CsAsH in C2/m, monoclinic, neutral As vacancy defect (Vac<sub>As</sub>), 54 atoms per supercell, pure elements as reference / mBEEF (remark: doubtful: it includes the strain energy of another functional's geometry) / defect formation enthalpy ΔH<sub>f</sub> 2.1 eV
Zr-Mo-Al compound ZrMoAl<sub>6</sub> in P4/mmm, tetragonal, neutral O interstitial (O<sub>i</sub>), 32 atoms per supercell / vdW-DF-cx / DOS within ~0.4 eV of E<sub>F</sub> 0.389 states/eV per atom